According to LAK on r2SCAN geometries, an In atom (with a share of the trapped electrons; neighbours O at 2.12, 2.13, 2.24 and 2.57 Å; nearest metal In at 2.86 Å; 1.87 Å from the defect) at an O vacancy (charge 0; the missing O was bonded to 4 In; nearest metals In at 1.9 Å, In at 2.1 Å, In at 2.3 Å, In at 2.8 Å and In at 3.9 Å) in amorphous In₂O₃ (remark: such values missed their lab check, which had only other elements; a learned potential made the glass; the structure isn't a minimum in HSE06; it may ionize in a larger cell) has a nuclear quadrupole interaction constant C_Q(¹¹⁵In) of -280 MHz and an electric field gradient asymmetry parameter of 0.24.
At the LAK on r2SCAN geometries level, an In atom (bonded to 6 O at 2.08 to 2.41 Å) (the lower in coupling of 2 such) in amorphous In-Zn oxide (In:Zn = 2:1) (defect-free, quenched sample 7) (remark: such values missed their lab check, which had only other elements; a learned potential made the glass) shows a nuclear quadrupole interaction constant C_Q(¹¹⁵In) of -326 MHz.
According to LAK on r2SCAN geometries, an In atom (neighbours O at 2.14, 2.16, 2.16, 2.21, 2.34 and 2.39 Å; nearest metal Zn at 3.07 Å; 2.65 Å from the defect) at interstitial H (charge +1; as a hydroxyl; nearest metals In at 2.5 Å, In at 2.6 Å, In at 2.6 Å, In at 2.7 Å and Ga at 2.8 Å) in amorphous In-Ga-Zn-O (In:Ga:Zn = 4:1:1) (remark: such values missed their lab check, which had only other elements; a learned potential made the glass) has a nuclear quadrupole interaction constant C_Q(¹¹⁵In) of 240 MHz and an electric field gradient asymmetry parameter of 0.50.
According to HSE06 on r2SCAN geometries, an In atom (bonded to 5 O; 3.99 Å from the defect) (the lower in coupling of 2 such) at an O vacancy holding two H (charge 0; as two H on metals; the missing O was bonded to 2 In and 2 Zn; nearest metals In at 2.1 Å, Zn at 2.3 Å, In at 2.4 Å, Zn at 2.6 Å and Zn at 3.7 Å) in amorphous In-Ga-Zn oxide (In:Ga:Zn = 5:1:3) (remark: such values missed their lab check, which had only other elements; a learned potential made the glass) has a nuclear quadrupole interaction constant C_Q(¹¹⁵In) of -170 MHz.